BEEF-vdW, on RPBE's structures gives the (11-21) surface of Ti2Ge (P-62m) an O adsorption energy (BEEF-vdW) of -3.65 eV.

BEEF-vdW, on RPBE's structures predicts that the tantalum trialuminide(111) surface (#221) (slab: large) has an O adsorption energy (BEEF-vdW) of -1.32 eV.

BEEF-vdW, on RPBE's structures gives the Zr₃Mg(100) surface (#221) an O adsorption energy (BEEF-vdW) of -3.50 eV.

BEEF-vdW, on RPBE's structures gives the Co₂₁Fe₂B₆(111) surface (#225) an O adsorption energy (BEEF-vdW) of -0.88 eV.

BEEF-vdW, on RPBE's structures gives the Ir₃Rb₂O₈(100) surface (#12) (remark: relaxed again into space group P-1) an O adsorption energy (BEEF-vdW) of 2.54 eV.

BEEF-vdW, on RPBE's structures gives the (0001) surface of Nb2C (P-3m1) an O adsorption energy (BEEF-vdW) of -2.70 eV.

BEEF-vdW, on RPBE's structures predicts that the (210) surface of ErPdP (Pnma) has an O adsorption energy (BEEF-vdW) of -0.68 eV, an E_ads of OOH (BEEF-vdW) of 2.27 eV and an oxygen adsorption energy minus OOH adsorption energy calculated with the BEEF-vdW functional of -2.95 eV.

BEEF-vdW, on RPBE's structures predicts that the MoZrN(100) surface (#129) (slab: large) has an O adsorption energy (BEEF-vdW) of -2.38 eV.

BEEF-vdW, on RPBE's structures predicts that the Sc₅Sb₂(010) surface (#63) has an O adsorption energy (BEEF-vdW) of -1.68 eV.

BEEF-vdW, on RPBE's structures gives the Pt₂Ta(001) surface (#63) an O adsorption energy (BEEF-vdW) of -1.18 eV.

BEEF-vdW, on RPBE's structures gives the Rh₂Ge(210) surface (#62) (slab: large) an O adsorption energy (BEEF-vdW) of 0.82 eV, an E_ads of OH (BEEF-vdW) of 0.24 eV and an oxygen adsorption energy minus OH adsorption energy calculated with the BEEF-vdW functional of 0.58 eV.

BEEF-vdW, on RPBE's structures predicts that the Nb₃ZrC₄(011̄8) surface (#166) has an O adsorption energy (BEEF-vdW) of -0.238 eV.